| Formula | Symmetry | Case | Functional | Result |
|---|---|---|---|---|
| LuScAl2O6 | P21/c | - | PBE | E_f -3.05 eV atom⁻¹ |
| AuSbTe2 | R3m | -1.5% biaxial strain in the (11-20) plane | PBE+D3 | near-Fermi-level density of states (DOS, window half-width ≈ 0.2 eV) 0.585 states/eV per atom |
| HfMoS3 | P21/m | - | LDA | near-Fermi-level density of states (DOS, window half-width ≈ 0.2 eV) 0.277 states/eV per atom |
| GaInAsSb | P3m1 | - | PET-OMAD-S (machine-learned potential) | E_f -0.16 eV atom⁻¹ |
| Sc2InN3 | C2/m | +1.6% (001) biaxial strain | PET-MAD-S 1.6 (machine-learned potential) | energy difference ΔE with respect to the unstrained lattice 6.737 meV per atom; average in-plane stress (tensile positive) 5.500 GPa |
| Pd2PSb2I | P2_1 | in the Pd2PSb2Br lattice | r2SCAN | mean nearest-neighbour distance 2.567 Å; ⟨dNN⟩ (I site, 4-fold coordination) 2.822 Å |
| Ag6InSn | P4/mmm | - | PET-OMat-S (machine-learned potential) | modulus of rigidity (Hill average) 12.61 GPa; E_VRH 35.82 GPa; C11 99.79 GPa; C12 53.85 GPa; C13 71.34 GPa; C33 81.66 GPa |
| InGaP2 | Cm | - | PBE | E_f -0.29 eV atom⁻¹ |
| Sr2TiMnO6 | P4/mmm | P4/mmm ordering, 33% unlike pairs | LDA | volume 11.0 Å³/atom |
| PbGe | I-4m2 | - | PBE | volume 26.2 Å³/atom |
| NaAgO | R3m | - | PBE | cell parameter a 3.837 Å; unit-cell edge length c 45.12 Å; ρ_calc 5.087 g/cm^3; mean nearest-neighbour distance 2.355 Å |
| Sr2ZrTiO6 | I4/m | -1.5% biaxial strain in the (110) plane | PBEsol | unit-cell edge length c 7.963 Å; ρ_calc 5.451 g/cm^3; mean nearest-neighbour distance 2.080 Å; shortest O–neighbor distance in the first coordination shell 1.931 Å; maximum first-shell O–neighbour separation r_max 2.090 Å; out-of-plane strain ε⊥ for the (110) orientation 0.959 % |